[r2SCAN+rVV10] Re single atom on pristine 1T-phase ZrS₂ monolayer, free-standing, at the minimum-energy position: normal distance to the central plane of the 2D layer = 0.99 Å, electrons lost by Re according to Bader charge analysis = 0.46 e, Hirshfeld spin moment of Re = 0.44 μB, M_tot = 1 μB, shortest Re–S distance d_min = 2.33 Å, shortest Re–Zr distance d_min = 2.56 Å
[r2SCAN+rVV10] single Zr atom on freestanding monolayer 1H-MoTe₂ with a V_Mo defect, in its adsorbed configuration (remark: this method missed its lab check): normal distance to the central plane of the 2D layer = 3.15 Å
[r2SCAN+rVV10] one Si atom on free-standing monolayer 1H-WS₂ with two S vacancies, one in each face and as close as they can be, at the transition state for permeation (remark: bonds of the sheet break open): d_⊥ from the sheet midplane = 0.00 Å, atoms-in-molecules (Bader) charge of the silicon atom = 0.84 e, PAW-sphere magnetic moment of Si = 0.00 μB, nearest-neighbour Si(guest)–W(sheet) separation = 2.27 Å, max. atomic displacement (sheet) = 0.63 Å, energy cost of deforming the sheet = 5.14 eV
[r2SCAN+rVV10] single Zr atom on suspended 1H-MoS₂ monolayer with a 21.8° 5-7 tilt grain boundary having Mo-Mo bonds, in its adsorbed configuration (remark: this method missed its lab check): normal distance to the central plane of the 2D layer = 1.99 Å
[r2SCAN+rVV10] single Pb atom on suspended graphene with a hexavacancy (one C6 ring missing) whose 6 rim atoms are each saturated with one F, at the saddle point for penetration through the sheet: normal distance to the central plane of the 2D layer = 0.86 Å, electrons lost by Pb according to Bader charge analysis = 1.62 e, Hirshfeld spin moment of Pb = 0.00 μB, M_tot = 0.0 μB, shortest Pb–F distance d_min = 2.07 Å, shortest Pb–C distance d_min = 2.21 Å
[r2SCAN+rVV10] one Si atom on free-standing graphene with a trivacancy, at the transition state for permeation (remark: bonds of the sheet break open; the top is no saddle, but the path's highest minimum): d_⊥ from the sheet midplane = 0.10 Å, atoms-in-molecules (Bader) charge of the silicon atom = 2.46 e, PAW-sphere magnetic moment of Si = 0.00 μB, nearest-neighbour Si(guest)–C(sheet) separation = 1.73 Å, max. atomic displacement (sheet) = 0.49 Å, energy cost of deforming the sheet = 1.81 eV
[r2SCAN+rVV10] Nb adatom on freestanding 1H-MoS₂ (monolayer) with one Mo atom substituted by Re, at the saddle point for penetration through the sheet: normal distance to the central plane of the 2D layer = 0.37 Å, electrons lost by Nb according to Bader charge analysis = 1.55 e, Hirshfeld spin moment of Nb = 0.00 μB, M_tot = 0.0 μB, shortest Nb–S distance d_min = 2.32 Å, shortest Nb–Mo distance d_min = 2.55 Å
[r2SCAN+rVV10] one Br atom on free-standing graphene with a divacancy whose 4 rim atoms are replaced by N and O in turn, at the transition state for permeation (remark: bonds of the sheet break open): d_⊥ from the sheet midplane = 0.31 Å, atoms-in-molecules (Bader) charge of the bromine atom = 0.20 e, PAW-sphere magnetic moment of Br = 0.00 μB, nearest-neighbour Br(guest)–C(sheet) separation = 1.87 Å, max. atomic displacement (sheet) = 3.28 Å, energy cost of deforming the sheet = 4.67 eV